r²SCAN predicts that GaB4As3PSb in P1 has a volume per atom of 16 Å3/atom.
PET-MAD-S 1.6 (machine-learned potential) predicts that Ba2MgF6 in No. 139 has a bulk modulus K of 68 GPa.
DD-RSH-CAM predicts that C5H5BO4 in No. 14 (biaxially strained by -2.4% in the (001) plane) has a computed E_gap of 5.0 eV.
PET-OMAD-S (machine-learned potential) gives Ag2ZnGeSe3Te in No. 38 a bulk modulus K of 51 GPa.